Calculated properties

LiCsSe (space group P4/nmm, no. 129) by r²SCAN+rVV10 => volume 28.3 Å³/atom
Bi₂TiY₆ (space group P6̄2m, no. 189) by r²SCAN+rVV10 => site moments (Ti) 1.44 μB
Np₂CdRb₂Se₆ (space group C2/m, no. 12) by r²SCAN+rVV10 => mean Bader charge (Rb) 0.81 e, mean Bader charge (Cd) 0.91 e, mean Bader charge (Np) 1.93 e, mean Bader charge (Se) -1.06 e
AlPtLa (space group Pbcm, no. 57) by r2SCAN => colour CIELAB (L*) 78, colour CIELAB (a*) 1, colour CIELAB (b*) 1, colour CIELAB (C*) 2
RbCaNpBr6 (space group P-31c) by r²SCAN+rVV10 shifted to the HSE06 gap => onset of direct absorption at 1 per μm 5.01 eV, calculated onset above band gap 1.22 eV, onset of direct absorption at 10 per μm 5.11 eV, direct absorption at 589 nm 0.00 per μm, efficiency of an ideal solar cell 0.5 μm thick by direct absorption 0.1 %
AmKHP₃O₁₀ (space group P1̄, no. 2) by r2SCAN => field gradient Vzz (K) -2.10 ×10²¹ V/m², field gradient's asymmetry (K) 0.89, quadrupole coupling size (K) 3.06 MHz, highest NQR line (K) 1.72 MHz, field gradient Vzz (H) 2.32 ×10²¹ V/m², field gradient's asymmetry (H) 0.14
Al₆Au₁₂Cu (space group R3̄, no. 148) by r2SCAN => resistivity times mean free path along worst axis 15.9 ×10⁻¹⁶ Ω m²
Ru₂Sc₂Y (space group P4/mbm, no. 127) by r2SCAN => unscreened plasma energy of free electrons 3.41 eV, least unscreened plasma energy over polarisations 3.09 eV, lowest plasmon 10.15 eV, sunlight absorbed by an opaque piece 42 %, daylight through a 10 nm film 20 %, width of hyperbolic range 0.00 eV